| Crystal | Space group | Functional | Net moment [μB/atom] |
|---|---|---|---|
| Sr7Cu8MgO16 | #12 | r2SCAN+U | 0.00 |